DFT results

We ran r²SCAN on an In atom (with a share of the trapped electrons; neighbours O at 2.15, 2.18, 2.18 and 2.23 Å; nearest metal Ga at 2.99 Å; 2.12 Å from the defect) at an O vacancy (charge 0; the missing O was bonded to 2 In, 1 Ga and 1 Zn; nearest metals Ga at 1.8 Å, In at 2.1 Å, In at 2.1 Å, Zn at 2.5 Å and Ga at 3.5 Å) in amorphous mixed oxide of indium, gallium and zinc in the atomic proportions 5:1:3 (remark: such values missed their lab check, which had only other elements; a learned potential made the glass) and found that its ¹¹⁵In C_Q is 231 MHz and its quadrupolar asymmetry is 0.34.